Computed values

LaNiCuAl₅ (Imm2) / r2SCAN / real permittivity ε′ at 633 nm 1.2 / imaginary relative permittivity (2nk) at 633 nm 32
Pt2FeAl (Pmmn) / r2SCAN / real permittivity ε′ at 633 nm -2.0 / imaginary relative permittivity (2nk) at 633 nm 24